Computed values

Within r2SCAN+rVV10, the etch step (*O)Si(OH)3 + H2O(g) + H2O(g) → *OH + H2O(g) + Si(OH)4(g) (H2O breaking the last Si-O back bond, with a second H2O as the proton's relay; once the site has reacted with 2 H2O) on α-cristobalite SiO2(101) with 4.9 single Si-OH groups per nm² (1.63 nm² cell) (remark: the saddle covers only a later part of the step) is found to have a Si-O distance at the transition state (a bond that the reaction forms) of 1.72 Å, a O-H distance at the transition state (a bond that the reaction forms, shorter of two) of 1.00 Å, a O-H distance at the transition state (a bond that the reaction forms, longer of two) of 1.21 Å, a O-H distance at the transition state (a bond that the reaction breaks, shorter of two) of 1.25 Å, a O-H distance at the transition state (a bond that the reaction breaks, longer of two) of 1.65 Å and a Si-O distance at the transition state (a bond that the reaction breaks) of 1.84 Å.
The etch step (*Si)2(*SiH)Si(CH3) + H2O(g) → (*Si)2Si(CH3)(OH) + *SiH2 (H2O breaking the Si-Si dimer bond) on (2×1) Si(100) with one hydrogen atom chemisorbed on each atom of the surface dimers (1.18 nm² cell) was studied in r2SCAN+rVV10, where its Si-O distance at the transition state (a bond that the reaction forms) equals 1.96 Å, its Si-H distance at the transition state (a bond that the reaction forms) equals 2.12 Å, its O-H distance at the transition state (a bond that the reaction breaks) equals 1.02 Å, its Si-Si distance at the transition state (a bond that the reaction breaks) equals 3.20 Å and its lower bound on the transition state's imaginary frequency equals 244 cm-1.
Within r2SCAN+rVV10, the etch step (*N)2(*NH)SiF + H2O(g) → (*N)2SiF(OH)···*NH2 (H2O adding across the Si-N back bond (to *NH); biaxially strained by -4%) on (0001) face of beta-Si3N4 carrying 6.0 NH2 and 6.0 NH groups per square nanometer (1.38 nm² cell) is found to have a Si-O distance at the transition state (a bond that the reaction forms) of 1.91 Å, a N-H distance at the transition state (a bond that the reaction forms) of 1.33 Å, a O-H distance at the transition state (a bond that the reaction breaks) of 1.14 Å and a lower bound on the transition state's imaginary frequency of 948 cm-1.
The reaction SiH3Cl → SiH3* + Cl* on amorphous Al2O3 film surface with an areal OH density of 7.2/nm² (1.11 nm² cell) was studied in r2SCAN+rVV10 (remark: one patch of a glass that a learned potential made; the slab has a lower form), where its Si-O distance at the transition state (a bond that the reaction forms) equals 1.92 Å, its Cl-Al distance at the transition state (a bond that the reaction forms) equals 2.86 Å, its Si-Cl distance at the transition state (a bond that the reaction breaks) equals 2.28 Å and its lower bound on the transition state's imaginary frequency equals 229 cm-1.